| crystal | space group | functional | result |
|---|---|---|---|
| Br7CsGe2Rb2 | C2/m | r²SCAN+rVV10 | electron effective mass along a 0.17 mₑ; electron effective mass along b 0.19 mₑ; out-of-plane (⊥ ab) electron effective mass m* 9.2 mₑ |
| As4S7Sn | P2_1/m | r²SCAN+rVV10 | electron effective mass along b 0.14 mₑ; CB effective mass m_e* at 2° from the a* direction 0.50 mₑ; m_e* at 2° from c 2.1 mₑ |
| Ca5Ga2P6 | Pbam | r2SCAN | m_e*[001] 0.20 mₑ; electron effective mass along b 0.56 mₑ; electron effective mass along a 1.1 mₑ |
| Rb2MgBe2Se4 | C2/m | r2SCAN | electron effective mass along b 0.34 mₑ; electron m* at 2° relative to the a axis 0.43 mₑ; m_e* at 2° from the ab-plane normal 0.85 mₑ |
| C6H16Cl2GeP2 | C2/c | r²SCAN+rVV10 | m_e* at 3° from c 1.1 mₑ; CB effective mass m_e* at 3° from the a* direction 1.7 mₑ; electron effective mass along b 2.4 mₑ |
| AsGaO4 | I-4 | r2SCAN | m_e* in the ab plane 0.53 mₑ; m_e*[001] 0.48 mₑ |
| KAuH3 | I4/mmm | r2SCAN | m_e* in the ab plane 0.22 mₑ; m_e*[001] 38 mₑ |
| ClCuI | P-1 | r²SCAN+rVV10 | electron effective mass along [1−10] 0.66 mₑ; electron effective mass m_e* at 21° to [101] 1.9 mₑ; electron effective mass m_e* at 30° to [11−1] 19 mₑ |
| KAgBr6 | P-1 | r²SCAN+rVV10 | electron effective mass m_e* at 17° to [11−1] 0.12 mₑ; electron effective mass m_e* at 17° to [011] 3.3 mₑ |
| As2O8SiSr | C2/m | r2SCAN | electron effective mass along b 0.41 mₑ; electron effective mass m_e* at 12° to [101] 0.51 mₑ; electron effective mass m_e* at 17° to [10−1] 0.55 mₑ |
| Br8CdMg3 | R-3m | r²SCAN+rVV10 | m_e* in the ab plane 0.36 mₑ; m_e*[001] 0.51 mₑ |
| Li2YNpTe4 | P2/m | r²SCAN+rVV10 | electron effective mass along b 0.31 mₑ; m_e* at 10° from the ab-plane normal 0.46 mₑ; electron m* at 10° relative to the a axis 0.59 mₑ |
| Dy2K3O6Y | C2/m | r2SCAN | m_e* at 2° from the ab-plane normal 0.67 mₑ; effective electron mass m*_e (⊥ to that direction) 0.68 mₑ |
| SrReO4Cl | C2/m | r2SCAN | m_e* at 19° from the ab-plane normal 2.7 mₑ; electron m* at 19° relative to the a axis 3.0 mₑ; electron effective mass along b 3.5 mₑ |
| KSnVTe4 | Pm | r²SCAN+rVV10 | electron effective mass along b 0.71 mₑ; electron effective mass m_e* at 19° to [10−1] 4.2 mₑ; electron effective mass m_e* at 7° to [101] 6.8 mₑ |
| AsCl2Cs5Se4 | Amm2 | r²SCAN+rVV10 | electron effective mass along b 0.87 mₑ; m_e*[001] 1.2 mₑ |